DFT results

CrMn₂Si (space group P4/mmm), (110)-oriented surface, 3.9 Å film by r2SCAN (remark: doubtful) => γ_surf 1.2 J/m2
BaMgO₂ (space group Pnma), (010)-oriented surface, 8.7 Å film by WC (remark: doubtful: it includes the strain energy of another functional's geometry) => γ_surf 1.4 J/m2
Ni₃ZnAl₂ (space group P4/mmm), (110)-oriented surface, 4.1 Å film by LDA (remark: doubtful: it includes the strain energy of another functional's geometry) => γ_surf 2.1 J/m2
PdAuIn₄ (space group P4/mmm), (101)-oriented surface, 3.7 Å film by r2SCAN+D3(BJ)-ATM => γ_surf 0.8 J/m2
SrPdIn (space group P6̄2m), (101̄0)-oriented surface, 19.6 Å film by r2SCAN => γ_surf 0.8 J/m2
LaPdSi (space group P6₃/mmc), (112̄0)-oriented surface, 6.3 Å film by PBEsol => γ_surf 1.4 J/m2
Ir₈Pd (space group I4/mmm), (100)-oriented surface, 8.1 Å film by MS1 (remark: doubtful: it includes the strain energy of another functional's geometry) => γ_surf 3.4 J/m2
CaV2Ga4 (space group I4/mmm), (101) surface, 8.1 Å film by r2SCAN => γ_surf 1.5 J/m2
ordered Ta₀.₅Nb₀.₅Co (space group P2₁/m), (010)-oriented surface, 3.9 Å film by LDA (remark: doubtful: it includes the strain energy of another functional's geometry) => γ_surf 2.8 J/m2
UPt₃ (space group P6₃/mmc), (0001)-oriented surface, 9.9 Å film by r2SCAN (remark: doubtful) => γ_surf 1.4 J/m2
V₅MoMn₄ (space group P4/mmm), (101)-oriented surface, 11.3 Å film by r2SCAN+rVV10 => γ_surf 3.9 J/m2
ZrMoSi (space group Pnma), (001)-oriented surface, 4.1 Å film by HSE03 (remark: doubtful: it includes the strain energy of another functional's geometry) => γ_surf 2.7 J/m2
CaAuAl₂ (space group Cmcm), (001)-oriented surface, 7.0 Å film by r2SCAN => γ_surf 1.3 J/m2
Cd₂Zn₃S₄Se (space group Imm2), (100)-oriented surface, 7.9 Å film by optPBE-vdW (remark: doubtful: it includes the strain energy of another functional's geometry) => γ_surf 0.5 J/m2
SrNi₂Ga₂ (space group Fddd), (010)-oriented surface, 7.8 Å film by r2SCAN+rVV10 => γ_surf 1.3 J/m2
Sr₂YS₃ (space group P3̄m1), (101̄0)-oriented surface, 10.5 Å film by PBEsol => γ_surf 1.0 J/m2